DFT results

formula; case; theory; remark; diffusion barrier for 10 Å of travel starting at the global-minimum site [eV]
Rh interstitial in a-Al3O3N; charge state 0, averaged over cells; HSE06 on r²SCAN geometries; "not checked against measurements; a learned potential made the glass"; 2.00
an extra Mo atom in silicon-rich hydrogenated amorphous silicon nitride (SiN:H) with 13% H; charge 0, mean over cells; HSE06 on r²SCAN geometries; "not checked against measurements; the glass is a bond-switching model; a lower path may be missing"; 3.57